First-principles data

Formula & Space group & Case & Functional & Strain along the (001) plane normal [%] \\
\hline
Hg$_{2}$STe & P$\bar{4}$m2 & -1% biaxial strain in the (001) plane & r2SCAN & 1.461 \\